## splitting of a free LuCl3 molecule into neutral LuCl2 and Cl fragments
B2GP-PLYP-D3(BJ)//ωB97X-D3(BJ) results
remark: not checked against measurements
BDE at 0 K: 5.13 eV

## gas-phase dissociation InH2(iPr) → InH(iPr) + H
ωB97M-V//ωB97X-D3(BJ) results
remark: not checked against measurements
BDE at 0 K: 3.00 eV

## gas-phase dissociation GaMe2(NCO) → GaMe(NCO) + CH3
PBE0-D3(BJ)//ωB97X-D3(BJ) results
remark: not checked against measurements
BDE at 0 K: 3.12 eV

## the gas-phase dissociation Fe(CO)4(NH3) → Fe(CO)3(NH3) + CO
B2GP-PLYP-D3(BJ)//ωB97X-D3(BJ) results
remark: not checked against measurements; the double hybrid and the other functionals disagree; spin-contaminated
BDE at 0 K: 3.09 eV

## the gas-phase dissociation SiHI → SiH + I
B2GP-PLYP-D3(BJ)//ωB97X-D3(BJ) results
remark: not checked against measurements
BDE at 0 K: 2.98 eV

## gas-phase dissociation GeMeI → GeMe + I
B2GP-PLYP-D3(BJ)//ωB97X-D3(BJ) results
remark: not checked against measurements
BDE at 0 K: 2.93 eV

## gas-phase TaF5(AsH3) fragmentation yielding TaF5 and AsH3
r2SCAN-D4//ωB97X-D3(BJ) results
remark: not checked against measurements
BDE at 0 K: 0.41 eV

## gas-phase dissociation Mg(vinyl)Cl → Mg(vinyl) + Cl
r2SCAN-D4//ωB97X-D3(BJ) results
remark: not checked against measurements
BDE at 0 K: 4.82 eV

## gas-phase dissociation BMe2(O2CH) → BMe2 + O2CH
PBE0-D3(BJ)//ωB97X-D3(BJ) results
remark: not checked against measurements
BDE at 0 K: 5.47 eV

## the gas-phase dissociation CHF2CH2 → CHF2 + CH2, parent molecule: 2,2-difluoroethyl radical
B2GP-PLYP-D3(BJ)//ωB97X-D3(BJ) results
remark: not checked against measurements
BDE at 0 K: 4.31 eV

## gas-phase Mn(OH)(CO)3 fragmentation yielding Mn(OH)(CO)2 and CO
r2SCAN-D4//ωB97X-D3(BJ) results
remark: not checked against measurements; a ground state's spin is unsure
BDE at 0 K: 2.06 eV

## gas-phase dissociation ZrCpMe2 → ZrCpMe + CH3
B2GP-PLYP-D3(BJ)//ωB97X-D3(BJ) results
remark: not checked against measurements
BDE at 0 K: 2.96 eV

## gas-phase dissociation Ru(chd)(CO)3 → Ru(chd)(CO)2 + CO, chd: 1,3-cyclohexadiene
r2SCAN-D4//ωB97X-D3(BJ) results
remark: not checked against measurements
BDE at 0 K: 1.86 eV

## gas-phase dissociation Mg(OH)(OEt) → Mg(OH) + OEt
PBE0-D3(BJ)//ωB97X-D3(BJ) results
remark: not checked against measurements; a structure keeps a stray imaginary mode
BDE at 0 K: 3.74 eV

## gas-phase MoBr2(CO)2 fragmentation yielding MoBr2(CO) and CO
CCSD(T)//ωB97X-D3(BJ) results
remark: not checked against measurements
BDE at 0 K: 1.71 eV

## the gas-phase dissociation B(OMe) → B + OCH3
B2GP-PLYP-D3(BJ)//ωB97X-D3(BJ) results
remark: not checked against measurements
BDE at 0 K: 6.22 eV

## splitting of a free HfF(NH3) molecule into neutral Hf(NH3) and F fragments
B2GP-PLYP-D3(BJ)//ωB97X-D3(BJ) results
remark: not checked against measurements
BDE at 0 K: 7.23 eV

## splitting of a free IrF4 molecule into neutral IrF3 and F fragments
r2SCAN-D4//ωB97X-D3(BJ) results
remark: not checked against measurements
BDE at 0 K: 4.29 eV

## gas-phase dissociation AsMe2(SMe) → AsMe2 + SMe
PBE0-D3(BJ)//ωB97X-D3(BJ) results
remark: not checked against measurements
BDE at 0 K: 2.59 eV

## gas-phase dissociation ZrCpBr → ZrCp + Br
ωB97M-V//ωB97X-D3(BJ) results
remark: not checked against measurements; a ground state's spin is unsure
BDE at 0 K: 4.93 eV

## gas-phase dissociation MoO2Cl(OtBu) → MoO2(OtBu) + Cl
B2GP-PLYP-D3(BJ)//ωB97X-D3(BJ) results
remark: not checked against measurements
BDE at 0 K: 4.47 eV

## gas-phase TiF4(OH2) fragmentation yielding TiF4 and H2O
ωB97M-V//ωB97X-D3(BJ) results
remark: not checked against measurements
BDE at 0 K: 0.48 eV

## gas-phase Ru(CO)3(OH2) fragmentation yielding Ru(CO)3 and H2O
B2GP-PLYP-D3(BJ)//ωB97X-D3(BJ) results
remark: not checked against measurements
BDE at 0 K: 1.03 eV

## gas-phase dissociation MoO2Cl(NEtMe) → MoOCl(NEtMe) + O
ωB97M-V//ωB97X-D3(BJ) results
remark: not checked against measurements; a ground state's spin is unsure
BDE at 0 K: 6.26 eV